amorphous phase of La2Si2O7, reaction La-O + CH3OH → La-OCH3 + H-O of one molecule with one La-O bond, one representative 2.74 Å bond, the attacked lanthanum having 7 O neighbours and the leaving O having 4 La neighbours at 94°, 105° and 133° from the bond, before exposure to the molecule by r2SCAN+rVV10 (remark: a learned potential made the glass) => net atomic charge on the attacked La (Bader) 2.26 e, Bader charge q(O) of the leaving atom -1.36 e
amorphous phase of La2O3, reaction La-O + H2 → La-H + H-O of one molecule with one La-O bond, in the product state for one representative 2.41 Å La–O bond, attacked La initially coordinated by 7 O, leaving O by 3 La at 104° and 122° to that bond by r2SCAN+rVV10 (remark: a learned potential made the glass; other bonds change too; the attacked bond doesn't fully break; the product is barely a minimum) => net atomic charge on the attacked La (Bader) 2.10 e, Bader charge q(O) of the leaving atom -1.36 e, partial charge (Bader) on the attacking H of the molecule -0.55 e, Bader charge on the transferred H atom 0.46 e